Task: estimate the r2SCAN result for NbTl₂FrSe₃S (Cm).
Answer: energy of formation -0.94 eV per atom

Task: estimate the r²SCAN+rVV10 result for cubic double perovskite TaScBa₂O₆.
Answer: energy of formation -3.58 eV per atom

Q: What does PET-MAD-S 1.6 (machine-learned potential) give for SnCuAs (P6₃mc)?
A: The energy of formation is 0.11 eV per atom.

Task: estimate the HSE06 result for CaRhAs (P-6m2) (remark: doubtful: it includes the strain energy of another functional's geometry).
Answer: energy of formation -0.95 eV per atom

Q: What does PBEsol give for Sn₃Ag (P4/mmm)?
A: The energy of formation is 0.01 eV per atom.

Q: What does r2SCAN give for Mg6CdO7 (I4/mmm)?
A: The energy of formation is -2.71 eV per atom.

Task: estimate the HSE06 result for Cs₂TeN₂ (R3̄m).
Answer: energy of formation -0.68 eV per atom

Q: What does WC give for In2AlGaTe4 (P1) (remark: doubtful: it includes the strain energy of another functional's geometry)?
A: The energy of formation is -0.25 eV per atom.